{"compound": "B20 PdGa(111) deposited on hexagonal BN(0001)", "method": "r2SCAN+rVV10", "d_min (film–substrate) [angstrom]": 2.83, "dipole potential step across the interface [eV]": 1.12}
{"compound": "WC-type ZrTe(10-10) deposited on defect chalcopyrite ZnAl2Te4(100)", "method": "r2SCAN+rVV10", "d_min (film–substrate) [angstrom]": 3.78, "dipole potential step across the interface [eV]": 0.03}
{"compound": "trigonal SiTe2(10-10) deposited on tetragonal ZnSiAs2(110)", "method": "r2SCAN+rVV10", "d_min (film–substrate) [angstrom]": 2.36, "dipole potential step across the interface [eV]": -0.21}
{"compound": "Pm-3m LaZn(111) on P-3m1 HfS2(0001)", "method": "r2SCAN+rVV10", "d_min (film–substrate) [angstrom]": 2.76, "dipole potential step across the interface [eV]": -2.65}